First-principles data

[DFT-HSE06] LaFeSi in P4/nmm, -1.5% biaxial strain in the (100) plane: V/N = 20 Å3/atom
[PET-OMat-S (machine-learned potential)] Hf2Mn3Ga in R-3m, at 5 GPa: V/N = 14 Å3/atom